Calculated properties

## amorphous Al$_{2}$O$_{3}$ bearing 7.2 fluorine atoms per square nanometer, surface Al atom (bonded to 2 F and O, and to 2 F of the adsorbate; level with the adsorbate-free surface's top heavy atom) beside reacted MoF6 (turned into F6MoO (with O from the slab, on Al)), adsorption density 0.90 nm⁻²
PBEsol ΔSCF on r²SCAN+rVV10 geometries results
remark: its lab check passed, but had no case like this; one small patch, and a learned potential made the glass; the surface is metastable, as it has a lower form; other products may be lower
ΔE$_{B}$(Al 2p3/2) relative to the substrate line: 0.56 eV